Computed values

crystal & system & theory & remark & ordinary component of the high-frequency dielectric tensor, E ⊥ c & high-frequency dielectric constant parallel to the c axis \\
\hline
w-ZnO with 2.08% Zr and 2.08% compensating vacancies on the cation sublattice & zero pressure, one Zn46ZrO48 SQS & r2SCAN+rVV10 & this method missed its lab check & 4.34 & 4.40 \\
w-ZnO with Li at 4.17% of the metal sites and charge-balancing vacancies at 2.08% of the O sites & zero pressure, one Zn46Li2O47 SQS & PBEsol & the same calculation in r2SCAN+rVV10 missed its lab check & 5.11 & 5.13 \\